DFT results

With GGA-PBE, we obtain for hexagonal NbP (space group P6_3/mmc) an electronic DOS in a window of about ±0.2 eV centered on the Fermi energy of 0.722 states/eV per atom.